With ωB97M-V//ωB97X-D3(BJ), we obtain for gas-phase bond cleavage in AsH2(CF3)⁻ yielding AsH(CF3) + H⁻ (remark: not checked against measurements; the ion is at best metastable) a dissociation energy D_0 of 2.07 eV. Calculations on the gas-phase dissociation MoO2Cl(NMe2)⁺ → MoOCl(NMe2)⁺ + O with ωB97M-V//ωB97X-D3(BJ) (remark: not checked against measurements) yield a dissociation energy D_0 of 4.69 eV. Calculations on the gas-phase dissociation RuH2F2⁻ → RuH2F⁻ + F with ωB97M-V//ωB97X-D3(BJ) (remark: not checked against measurements) yield a dissociation energy D_0 of 4.74 eV. Calculations on the gas-phase dissociation GeMe(NH2)2⁺ → Ge(NH2)2⁺ + CH3 with ωB97M-V//ωB97X-D3(BJ) (remark: not checked against measurements) yield a dissociation energy D_0 of 3.81 eV. Calculations on the gas-phase dissociation AlCl2(NMe2)⁺ → AlCl2⁺ + NMe2 with ωB97M-V//ωB97X-D3(BJ) (remark: not checked against measurements) yield a dissociation energy D_0 of 3.37 eV. With ωB97M-V//ωB97X-D3(BJ), we obtain for the gas-phase dissociation Ge2H6⁻ → GeH2(GeH3)⁻ + H (remark: not checked against measurements; the ion is at best metastable) a dissociation energy D_0 of 1.11 eV. With ωB97M-V//ωB97X-D3(BJ), we obtain for the gas-phase dissociation InCl(NH3)⁺ → In(NH3)⁺ + Cl (remark: not checked against measurements) a dissociation energy D_0 of 1.36 eV. With ωB97M-V//ωB97X-D3(BJ), we obtain for the gas-phase dissociation SiHF2Br⁺ → SiF2Br⁺ + H (remark: not checked against measurements) a dissociation energy D_0 of 1.29 eV. With ωB97M-V//ωB97X-D3(BJ), we obtain for the gas-phase reaction SiCl(NCO)⁻ → SiCl + NCO⁻ (remark: not checked against measurements) a dissociation energy D_0 of 2.39 eV. Calculations on the gas-phase dissociation ClNO2⁻ (much stretched) → ClNO + O⁻ with ωB97M-V//ωB97X-D3(BJ) (remark: not checked against measurements) yield a dissociation energy D_0 of 4.10 eV. With ωB97M-V//ωB97X-D3(BJ), we obtain for the HfI + O⁺ dissociation channel of isolated HfOI⁺ (remark: not checked against measurements) a dissociation energy D_0 of 13.80 eV. With ωB97M-V//ωB97X-D3(BJ), we obtain for the gas-phase dissociation Mo(NtBu)2(OH)2⁻ → Mo(NtBu)(OH)2⁻ + NtBu (remark: not checked against measurements) a dissociation energy D_0 of 4.31 eV. With ωB97M-V//ωB97X-D3(BJ), we obtain for the dissociation of PO2H⁻ into PO2⁻ and H in the gas phase (remark: not checked against measurements) a dissociation energy D_0 of 1.17 eV. With ωB97M-V//ωB97X-D3(BJ), we obtain for the dissociation of HfCl2(NH3)⁻ into HfCl(NH3)⁻ and Cl in the gas phase (remark: not checked against measurements; a ground state's spin is unsure) a dissociation energy D_0 of 5.43 eV. Calculations on the gas-phase dissociation ZnEt(NMe2)⁻ → ZnEt⁻ + NMe2 with ωB97M-V//ωB97X-D3(BJ) (remark: not checked against measurements; the ion is at best metastable) yield a dissociation energy D_0 of 1.83 eV. With ωB97M-V//ωB97X-D3(BJ), we obtain for the gas-phase dissociation AuCl(CNMe)⁻ → Au(CNMe)⁻ (as loosely held pieces) + Cl (CNMe: methyl isocyanide) (remark: not checked against measurements; unsure, as CCSD(T) disagrees) a dissociation energy D_0 of 3.77 eV. With ωB97M-V//ωB97X-D3(BJ), we obtain for the gas-phase dissociation MgH(vinyl)⁺ → MgH + C2H3⁺ (remark: not checked against measurements) a dissociation energy D_0 of 3.04 eV. With ωB97M-V//ωB97X-D3(BJ), we obtain for the SiHFCl + Br⁺ dissociation channel of isolated SiHFClBr⁺ (remark: not checked against measurements) a dissociation energy D_0 of 4.88 eV. With ωB97M-V//ωB97X-D3(BJ), we obtain for the gas-phase dissociation Al(nPr)Cl⁻ → Al(nPr) + Cl⁻ (remark: not checked against measurements) a dissociation energy D_0 of 1.61 eV. With ωB97M-V//ωB97X-D3(BJ), we obtain for the gas-phase dissociation SiEt(NMe2)2⁺ → Si(NMe2)2⁺ + C2H5 (remark: not checked against measurements) a dissociation energy D_0 of 4.05 eV. With ωB97M-V//ωB97X-D3(BJ), we obtain for the gas-phase dissociation NiCl2(OMe2)⁺ → NiCl(OMe2) + Cl⁺ (remark: not checked against measurements; the double hybrid and the other functionals disagree; a ground state's spin is unsure; spin-contaminated) a dissociation energy D_0 of 6.56 eV. Calculations on the TiCl2 + H⁺ dissociation channel of isolated TiHCl2⁺ with ωB97M-V//ωB97X-D3(BJ) (remark: not checked against measurements; a ground state's spin is unsure) yield a dissociation energy D_0 of 7.04 eV. With ωB97M-V//ωB97X-D3(BJ), we obtain for the gas-phase dissociation CuCp(NH3)⁻ → Cu(NH3)⁻ + Cp (remark: not checked against measurements; more diffuse functions might bind the anion more) a dissociation energy D_0 of 3.04 eV. With ωB97M-V//ωB97X-D3(BJ), we obtain for the reaction SO⁻(g) → S(g) + O⁻(g) (remark: not checked against measurements) a dissociation energy D_0 of 5.06 eV. With ωB97M-V//ωB97X-D3(BJ), we obtain for the gas-phase dissociation Ru(C2H4)(CO)2⁺ → Ru(CO)2⁺ + C2H4 (remark: not checked against measurements; unsure, as CCSD(T) disagrees) a dissociation energy D_0 of 1.75 eV. Calculations on the dissociation of gas-phase WCl2(NH2)⁺ into WCl(NH2)⁺ and Cl with ωB97M-V//ωB97X-D3(BJ) (remark: not checked against measurements; a ground state's spin is unsure) yield a dissociation energy D_0 of 4.23 eV. With ωB97M-V//ωB97X-D3(BJ), we obtain for the gas-phase dissociation GeCl(NMe2)2⁻ → Ge(NMe2)2 + Cl⁻ (remark: not checked against measurements) a dissociation energy D_0 of 1.10 eV. With ωB97M-V//ωB97X-D3(BJ), we obtain for the gas-phase dissociation SiMe3(SMe)⁺ → SiMe3 + SMe⁺ (remark: not checked against measurements) a dissociation energy D_0 of 4.78 eV. With ωB97M-V//ωB97X-D3(BJ), we obtain for the gas-phase dissociation RuF2(OH)⁺ → RuF2 + OH⁺ (remark: not checked against measurements) a dissociation energy D_0 of 5.59 eV. With ωB97M-V//ωB97X-D3(BJ), we obtain for the gas-phase dissociation HfH3Cl⁻ → HfH2Cl + H⁻ (remark: not checked against measurements) a dissociation energy D_0 of 3.30 eV. With ωB97M-V//ωB97X-D3(BJ), we obtain for the gas-phase dissociation Sn(nBu)Cl3⁺ → SnCl3 + nBu⁺ (rearranged) (remark: not checked against measurements) a dissociation energy D_0 of 0.06 eV. With ωB97M-V//ωB97X-D3(BJ), we obtain for the reaction BH3(OH2)⁺(g) → BH3(g) + H2O⁺(g) (remark: not checked against measurements) a dissociation energy D_0 of 3.50 eV.